First-principles data

Compound & Symmetry & Functional & Result \\
\hline
La2AgO & Cmcm & DFT-r2SCAN & atomic volume 22.6 Å3/atom \\
Sc$_{4}$Ru$_{2}$Sn$_{5}$ & P2/m & DFT-r2SCAN & interband ε$_{2}$ at 3 eV 19; interband ε$_{2}$ at 5 eV 8.2 \\